{"formula": "In2Ga3P3Se3", "sg": "Pmm2", "xc": "MACE-MPA-0 (machine-learned potential)", "formation energy [eV per atom]": -0.45}